Simulation summary

r2SCAN meta-GGA predicts that the (110) surface of Zr2AuB2 in Cmmm (9.1 Å film) has an average nearest-neighbor distance of 2.221 Å, a slab thickness d between the centres of the outermost atoms of 8.255 Å and a minimum atomic pair distance r_min of 1.677 Å.
HSE06 hybrid DFT predicts that Sr₂Ir₃PtGa₄ in P-4m2 has an electronic density of states near the Fermi level (within about 0.4 eV) of 0.295 states/eV per atom.
r2SCAN meta-GGA gives Be₄FeRu₃Si₄ in Imm2 a mean interatomic distance between iron and its 10 nearest neighbouring atoms of 2.416 Å.
r2SCAN+D3(BJ)-ATM gives La substituting for Hf in HfNb3O6 in R-3 (1 in 4) a ΔE_sub of 1.8 eV.